At the rev-vdW-DF2 level, ordered Ga0.8Al0.2P0.2Sb0.8(100) surface (space group Imm2, No. 44) (4.2 Å film) shows an electron affinity of 4.30 eV.
At the PBEsol level, a free-standing 2D crystal of HISr shows an electron affinity of 2.62 eV.